Q: What does LDA give for GaAl5P2As3Sb (Cm) (remark: doubtful: it includes the strain energy of another functional's geometry)?
A: The mixing energy relative to Ga6P2As3Sb and Al6P2As3Sb in the Cm structure is 9.594 meV per atom.